Within HSE06 hybrid DFT, ScRhCuAl (F-43m) is found to have a density of states within about 0.2 eV of the Fermi energy of 0.440 states/eV per atom, a mean carrier speed at the Fermi energy of 6.730 10⁵ m/s, a Hill shear modulus of 48.93 GPa, an isotropic Young's modulus in the Voigt–Reuss–Hill (VRH) scheme of 131.2 GPa, a second-order elastic constant C11 of 182.2 GPa and a second-order elastic constant C12 of 115.2 GPa.

Within DFT-LDA, Ti₄Ta₂C₃ (P3m1) is found to have a density of states within about 0.2 eV of the Fermi energy of 0.987 states/eV per atom.